Computed values

[r²SCAN on HSE06 geometries] monoclinic ZrO2, complex formed by germanium at the zirconium position and carbon at the oxygen position (GeZr–CO), charge +1, spin 1/2, on the O site with 4 Zr at a mean 2.21 Å, about C1 symmetry, nucleus: Ge with 3 O at 1.78 to 1.81 Å and 1 C at 1.90 Å, part of the defect, 1.9 Å from the atom with the most spin (remark: this charge is never the stable one): quadrupole coupling eQVzz/h of ⁷³Ge = 76.4 MHz, net spin on the atom (in its Voronoi cell) = 0.010 electrons
[r2SCAN meta-GGA] In2O3 in the amorphous phase, O atom (bonded to 4 In; 3.35 Å from the defect) at an O vacancy (charge +2; the missing O was bonded to 4 In; nearest metals In at 2.4 Å, In at 2.4 Å, In at 2.4 Å, In at 2.5 Å and In at 3.1 Å) (remark: such values missed their lab check; a learned potential made the glass): quadrupole coupling C_Q of ¹⁷O = 2.04 MHz, field-gradient asymmetry η = 0.21
[HISS] O interstitial near the amorphous Al2O3/monolayer MoS2 interface, in amorphous Al2O3, 5.5 Å away from interface 1, relaxed coordination 2 × Al + 1 × O in charge state +1 and 3 × Al in charge state -2 (remark: one site in one model; shallow levels aren't counted; its depth differs with its charge): stable charge with the Fermi level at the VBM of monolayer MoS2 = 1 e, stable charge with the Fermi level at the CBM of monolayer MoS2 = -2 e
[r²SCAN ΔSCF on r²SCAN+rVV10 geometries] OH/H-terminated AlN(10-10) (one OH on each top-layer Al, one H on each top-layer N), F atom (in F6W; bonded to W, and to Al of the surface; one of 2 alike) of reacted WF6 (turned into F6OW (with O from the slab, on Al)), 1.08 nm⁻² coverage (remark: not checked against measurements; the surface is metastable, as it has a lower form; other products may be lower): core-level F 1s binding-energy shift (relative to F bonded to W in gaseous WF6) = -2.85 eV, initial-state part of the F 1s shift (relative to F bonded to W in gaseous WF6) = -1.78 eV, final-state (screening) part of the F 1s shift (relative to F bonded to W in gaseous WF6) = -1.07 eV
[PBEsol on HSE06 geometries] zinc-blende SiGe (space group F-43m), Au on Si's site, an ordered alloy, charge +1, spin 1, about C1 symmetry, nucleus: Ge with 3 Si at 2.38 to 2.41 Å and 1 Au at 2.49 Å, 2.49 Å from the atom with the most spin (remark: the ground state is unsure): net spin on the atom (in its Voronoi cell) = 0.169 electrons
[harmonic transition-state theory on RPBE//rev-vdW-DF2] reaction Al(CH3CH(CH2)CH3)3* → Al(CH3CH(CH2)CH3)2* + CH3CH(CH2)CH3* on Al-terminated θ-CuAl2(001) precovered with 1.6 dmap per nm², 1.83 nm² cell, dmap: 1-dimethylamino-2-propoxide (remark: the layer rearranges into a higher form than its reference, and a lower one may exist; an adsorbed state may be short-lived; it may split as it lands; the surface itself rearranges; may be too fast, as any rise to the separated fragments isn't counted; the reactant is unbound in this method, so this means little): log10 of the forward rate constant in s⁻¹ (200 °C) = 3.2, log10 of the forward rate constant in s⁻¹ (300 °C) = 4.7, log10 of the forward rate constant in s⁻¹ (400 °C) = 5.7
[HISS] defect complex of Si_Hf and H near the interface of amorphous HfO2 on amorphous InGaZnO4, 2.6 Å into the a-HfO2 from interface 1 (remark: one site in one model; includes a wider rearrangement of the stack; not checked against measurements): passivation reaction energy (negative if exothermic) exchanging atoms with H2 molecules (Fermi level at mid-gap of amorphous InGaZnO4) = -2.03 eV
[r²SCAN+rVV10] antipolar Pbca-ZrO2 with 6.25% of the host cations replaced by tin, lattice-matched to the polar phase's (001) plane under 0% biaxial strain, own minimum-energy orientation, cation disorder from a single Zr30Sn2O64 SQS: mean Bader charge of Sn = 2.60 e, mean Bader charge of Zr = 2.69 e, mean Bader charge of O = -1.34 e